Within DFT-PBEsol, NiBi2O6 (space group P42/mnm) is found to have a lattice constant a of 4.804 Å, a lattice constant c of 9.772 Å, a density of 8.434 g/cm³, a mean distance to the nearest neighbour of 1.991 Å and a shortest distance between two atoms of 1.933 Å.
Within DFT-r2SCAN, Sr substituting for Ba in Ba2Mg17 (space group R-3m) (1 in 4) is found to have a lattice constant a of 10.60 Å, a lattice constant c of 15.49 Å, a mean distance from the doped site to its 19 nearest neighbours of 3.886 Å and a change in volume per atom of -0.799 %.
Within r2SCAN+D3(BJ), tin-site bismuth (Bi_Sn) (site 2 of 2) in HfNbSn2S8 (space group P3m1) (1 in 6) is found to have a lattice constant a of 3.608 Å, a lattice constant c of 23.78 Å, a mean distance from the doped site to its 6 nearest neighbours of 2.694 Å and a change in volume per atom of 1.070 %.
Within DFT-PBEsol, tellurium-site bromine (Br_Te) (site 3 of 6) in BiSb3Te6 (space group C2) (1 in 18) is found to have a lattice constant a of 6.916 Å, a lattice constant b of 23.81 Å, a lattice constant c of 4.137 Å, a mean distance from the doped site to its 6 nearest neighbours of 3.246 Å and a change in volume per atom of -1.746 %.